crystal  symmetry  functional  result
Li4MnNb2WO12  P1  r2SCAN+U shifted to the HSE06 gap  principal refractive index at 589 nm (13° from a) 2.41; refractive index (589 nm, 44° from c) 2.41; refractive index at 589 nm in a direction 39° from the b axis 2.48
NaPuF5  P-1  r2SCAN shifted to the HSE06 gap  principal refractive index at 589 nm (35° from a) 1.56; refractive index (589 nm, 25° from c) 1.58; refractive index at 589 nm in a direction 45° from the b axis 1.60
Mn3TiO8  R-3m  r2SCAN+U+rVV10 shifted to the HSE06 gap  refractive index for 589 nm light polarised normal to the c axis 2.75; index of refraction along c at a wavelength of 589 nm 2.15
MgSn3Cl8  C222  r2SCAN+rVV10 shifted to the HSE06 gap  n_a(589 nm) 2.38; real part of the refractive index for E ∥ b at 589 nm 2.09; index of refraction along c at a wavelength of 589 nm 2.45
La6PuO12  R-3  r2SCAN shifted to the HSE06 gap  refractive index for 589 nm light polarised normal to the c axis 2.08; index of refraction along c at a wavelength of 589 nm 2.03
NbP2NCl12  C2/c  r2SCAN+rVV10 shifted to the HSE06 gap  index of refraction for 589 nm light polarized perpendicular to the bc-plane 1.95; real part of the refractive index for E ∥ b at 589 nm 1.98; index of refraction along c at a wavelength of 589 nm 1.99
CsCrSnS4  #6  r2SCAN+rVV10 shifted to the HSE06 gap  RI (λ = 589 nm, ⊥ ab plane) 2.35; real part of the refractive index for E ∥ b at 589 nm 2.70; n_a(589 nm) 2.71
C5H8O3  #15  r2SCAN+rVV10 shifted to the HSE06 gap  refractive index (589 nm, 35° from c) 1.51; principal refractive index at 589 nm (46° from a) 1.57; real part of the refractive index for E ∥ b at 589 nm 1.65
CuAsS2  #62  r2SCAN+rVV10 shifted to the HSE06 gap  n_a(589 nm) 3.58; real part of the refractive index for E ∥ b at 589 nm 3.98; index of refraction along c at a wavelength of 589 nm 3.89
NaNbO3  #31  r2SCAN shifted to the HSE06 gap  n_a(589 nm) 2.27; real part of the refractive index for E ∥ b at 589 nm 2.26; index of refraction along c at a wavelength of 589 nm 2.19
BaFe2(SeO3)4  #13  r2SCAN+U shifted to the HSE06 gap  refractive index (589 nm, 7° from c) 1.92; refractive index (589 nm, nearly ⊥ bc plane) 2.00; real part of the refractive index for E ∥ b at 589 nm 2.06
(NH4)2ZnF4  #14  r2SCAN+rVV10 shifted to the HSE06 gap  RI (λ = 589 nm, ⊥ ab plane) 1.47; real part of the refractive index for E ∥ b at 589 nm 1.47; n_a(589 nm) 1.48
KCe2CuS4  #63  r2SCAN shifted to the HSE06 gap  n_a(589 nm) 2.34; real part of the refractive index for E ∥ b at 589 nm 2.31; index of refraction along c at a wavelength of 589 nm 2.44
K3Tb2SbTe6  C2/m  r2SCAN+rVV10 shifted to the HSE06 gap  RI (λ = 589 nm, ⊥ ab plane) 2.90; n_a(589 nm) 3.49; real part of the refractive index for E ∥ b at 589 nm 3.49
Ba2Co(BO3)2  C2/m  r2SCAN+U shifted to the HSE06 gap  refractive index approximately perpendicular to (001) at a wavelength of 589 nm 1.78; principal refractive index at 589 nm (3° from a) 1.87; real part of the refractive index for E ∥ b at 589 nm 1.88
Sr3Ce2ZrP6  #12  r2SCAN+rVV10 shifted to the HSE06 gap  principal refractive index at 589 nm (5° from a) 3.32; real part of the refractive index for E ∥ b at 589 nm 3.36; refractive index approximately perpendicular to (001) at a wavelength of 589 nm 3.04